* LaNbInC in P63mc: r2SCAN density of states within about 0.4 eV of the Fermi energy 0.579 states/eV per atom
* ordered Sn0.5Ge0.5 in R-3m, #166, Ga atom occupying a Sn lattice site, 1 in every 14 substituted: PBE density of states within about 0.4 eV of the Fermi energy 0.129 states/eV per atom
* Hf2CSn MAX phase: r2SCAN (remark: doubtful) density of states within about 0.4 eV of the Fermi energy 0.299 states/eV per atom
* rock-salt HfC in Fm-3m, W substituting for Hf, 1 in 16: PBE+SOC density of states within about 0.4 eV of the Fermi energy 0.198 states/eV per atom
* HfNbTi2O8 in Cmm2, #35: PBEsol density of states within about 0.4 eV of the Fermi energy 0.347 states/eV per atom, DOS spin polarization near EF 37.49 %, maximum local spin moment 0.278 μ_B
* Nb2W3C2N3 in P-6m2, P substituting for C, 1 in 8: PBE density of states within about 0.4 eV of the Fermi energy 0.289 states/eV per atom
* SbNbS4 in P-6m2, #187, W atom occupying a Nb lattice site, dopant: W, 25%: r2SCAN+rVV10 (remark: doubtful) density of states within about 0.4 eV of the Fermi energy 0.439 states/eV per atom
* ZrNi2 in Fd-3m, Fe substituting for Ni, 25% Fe: PBEsol density of states within about 0.4 eV of the Fermi energy 1.133 states/eV per atom, DOS spin polarization near EF -19.78 %, total magnetization of the cell 0.812 μ_B
* zirconium carbide in P6_3/mmc, #194, N atom occupying a C lattice site, 1 in every 16 substituted: LDA density of states within about 0.4 eV of the Fermi energy 0.142 states/eV per atom
* Ru2RhPt in P3m1, #156: PBE density of states within about 0.4 eV of the Fermi energy 1.192 states/eV per atom
* Hf2CN in C2/m: PBE (remark: doubtful: the average over energy may be far from the value at the Fermi level itself, and can even change the other way) density of states within about 0.4 eV of the Fermi energy 0.269 states/eV per atom
* Sc4Ir7Si6 in Im-3m, #229, neutral He interstitial, 34-atom supercell: LDA density of states within about 0.4 eV of the Fermi energy 0.412 states/eV per atom
* ZrNi4As2 in P4_2/mnm, #136, Al atom occupying a Ni lattice site, dopant: Al, 6.25%: r2SCAN density of states within about 0.4 eV of the Fermi energy 0.621 states/eV per atom
* TaWS2Se2 in P-6m2, Nb substituting for Ta, 1 in 4: optB88-vdW (remark: doubtful) density of states within about 0.4 eV of the Fermi energy 0.360 states/eV per atom
* β-AlNi, Ge atom occupying an Al lattice site, 1 in every 16 substituted: PBEsol density of states within about 0.4 eV of the Fermi energy 0.435 states/eV per atom
* Li2AuAlAs2 in R3m, #160, neutral Au-on-Al antisite, 24-atom supercell: PBEsol density of states within about 0.4 eV of the Fermi energy 0.180 states/eV per atom
* HfTi2N3 in P-3m1, #164: r2SCAN density of states within about 0.4 eV of the Fermi energy 0.362 states/eV per atom
* NbWAl6 in P4/mmm, #123, neutral Al vacancy (next to 8 Al and 4 W), 32-atom supercell: optB88-vdW (remark: doubtful) density of states within about 0.4 eV of the Fermi energy 0.152 states/eV per atom
* ThCr2Si2-type LaPd2As2, neutral native La interstitial, 25-atom supercell: PBE density of states within about 0.4 eV of the Fermi energy 0.378 states/eV per atom
* Co3Pd in P-6m2, #187: PBEsol density of states within about 0.4 eV of the Fermi energy 0.991 states/eV per atom, DOS spin polarization near EF -59.94 %, maximum local spin moment 1.720 μ_B
* TaNbVN3 in P3m1, #156, neutral Nb-on-vanadium antisite, 24-atom supercell: LDA density of states within about 0.4 eV of the Fermi energy 0.144 states/eV per atom
* Hf2ZrCN2 in P-3m1, #164, neutral C vacancy, 24-atom supercell: r2SCAN density of states within about 0.4 eV of the Fermi energy 0.279 states/eV per atom
* W2NbS4Se2 in Cm, #8, Cl atom occupying a S lattice site (site 3 of 4), dopant: Cl, 8.33%: PBE density of states within about 0.4 eV of the Fermi energy 0.227 states/eV per atom
* GaAs in P-3m1: LDA density of states within about 0.4 eV of the Fermi energy 0.480 states/eV per atom
* MoSiAs in P4/nmm, #129: PW91 density of states within about 0.4 eV of the Fermi energy 0.568 states/eV per atom
* Fe6Co3PdNi2 in Cmmm, #65, neutral Pd-on-Fe antisite (next to 4 Co, 4 Fe, 2 Ni and 2 Pd), 24-atom supercell: PBEsol density of states within about 0.4 eV of the Fermi energy 1.015 states/eV per atom, DOS spin polarization near EF -38.45 %, total magnetization of the cell 41.48 μ_B, maximum local spin moment 2.706 μ_B
* Hf2ZrMoPb2 in C2/m, #12, neutral Zr vacancy, 36-atom supercell: PBEsol density of states within about 0.4 eV of the Fermi energy 0.635 states/eV per atom
* TiN in P-6m2: PBE density of states within about 0.4 eV of the Fermi energy 0.619 states/eV per atom, DOS spin polarization near EF 21.44 %, maximum local spin moment 0.317 μ_B
* Hf3WSi8 in Amm2, #38, Ta atom occupying a Hf lattice site (site 2 of 2), 1 in every 12 substituted: PBEsol (remark: doubtful: the cells may differ in a second way, such as a distortion that only some of them made, so their differences needn't come from the stated change) density of states within about 0.4 eV of the Fermi energy 0.377 states/eV per atom
* Ag3In in P-3m1, #164, neutral Ag vacancy (next to 9 Ag and 3 In), 36-atom supercell: r2SCAN (remark: doubtful) density of states within about 0.4 eV of the Fermi energy 0.281 states/eV per atom
* CuInSnO4 in Imma, #74: rSCAN density of states within about 0.4 eV of the Fermi energy 0.186 states/eV per atom, DOS spin polarization near EF -64.75 %, maximum local spin moment 0.257 μ_B
* ordered Si0.5Sn0.5 in P1, #1: r2SCAN density of states within about 0.4 eV of the Fermi energy 0.065 states/eV per atom